Computed values

Calculations on rhombohedral Cd1 S2 Sn1 (R3m) (uniaxial [1-100] strain of +1.5%) with DFT-LDA (remark: doubtful) yield a conduction-band effective mass of 0.34 m_e.
Calculations on tetragonal Mg1 O2 Pb1 (P4/nmm) with rev-vdW-DF2 yield a conduction-band effective mass of 0.40 m_e.
Calculations on B6N5P (R32) with DFT-LDA yield a conduction-band effective mass of 0.68 m_e.
Calculations on SnPtS4 (C2/m) (+3% biaxial strain in the (001) plane) with LDA (VWN) yield a conduction-band effective mass of 0.42 m_e.
With r2SCAN meta-GGA, we obtain for monoclinic Ge4 S3 Se5 (C2) (-1% isotropic strain within the (001) plane) a conduction-band effective mass of 1.44 m_e.
With vdW-DF-cx, we obtain for K2NiF4-type dicalcium silicate (under biaxial strain of +2% in the (110) plane, other dimensions fixed) a conduction-band effective mass of 0.65 m_e.
With r2SCAN meta-GGA, we obtain for monoclinic Bi2 Br1 Cd2 I1 S4 (Cm) a conduction-band effective mass of 0.35 m_e.
Calculations on rhombohedral Bi1 Ge1 Sb1 Te4 (R-3m) (uniaxial [1-100] strain of +1%) with rVV10 yield a conduction-band effective mass of 0.13 m_e.
With PBEsol+D3(BJ), we obtain for orthorhombic Cl2 Cu1 F2 Sb1 (Pmn2₁) a conduction-band effective mass of 0.62 m_e.
Calculations on rhombohedral aluminum carbide (R-3m) (+2.4% isotropic strain within the (11-20) plane) with WC (remark: doubtful) yield a conduction-band effective mass of 0.35 m_e.
With DFT (PBEsol), we obtain for Na2TaNbO6 (P4/mmm) (-1.5% biaxial strain in the (001) plane) (remark: doubtful) a conduction-band effective mass of 0.38 m_e.
Calculations on monoclinic Ge1 O6 Si2 (C2) with PBEsol+D3(BJ) yield a conduction-band effective mass of 0.52 m_e.
Calculations on orthorhombic Cd2 S1 Se1 (Pmn2₁) (+1.5% isotropic strain within the (001) plane) with revPBE yield a conduction-band effective mass of 0.09 m_e.
With LAK, we obtain for monoclinic Al1 Ga1 N6 Y4 (Cm) a conduction-band effective mass of 0.33 m_e.
Calculations on trigonal Br2 Cl1 Cu1 Na2 (P3m1) with DFT (PBE) yield a conduction-band effective mass of 0.31 m_e.
Calculations on cubic Cd4 S3 Se1 (P-43m) (uniaxial [110] strain of +1%) with GLLB-SC yield a conduction-band effective mass of 0.14 m_e.
Calculations on YInSi2O7 (C2) (-1% uniaxial strain along [001]) with DFT (PBE) yield a conduction-band effective mass of 0.47 m_e.
With GFN1-xTB (tight binding), we obtain for SnSi7Ge8 (Cm) (+1.2% biaxial strain in the (100) plane) (remark: doubtful) a conduction-band effective mass of 0.35 m_e.
With DFT-LDA, we obtain for Al2TeSe (R3m) a conduction-band effective mass of 0.33 m_e.
With r2SCAN meta-GGA, we obtain for rhombohedral Na1 S2 Yb1 (R-3m) (lattice parameters set to NaYbSe₂ values) a conduction-band effective mass of 0.62 m_e.
Calculations on trigonal Al2 Ga1 P3 (P3m1) with RPBE yield a conduction-band effective mass of 0.34 m_e.
With r2SCAN meta-GGA, we obtain for monoclinic I1 Mg1 Sc1 Se2 (P2/m) a conduction-band effective mass of 0.85 m_e.
Calculations on monoclinic S3 Se1 Zn4 (Pm) with DFT (PBE) yield a conduction-band effective mass of 0.16 m_e.
Calculations on orthorhombic Ge1 O4 Sn1 (Cmmm) with r2SCAN meta-GGA yield a conduction-band effective mass of 0.22 m_e.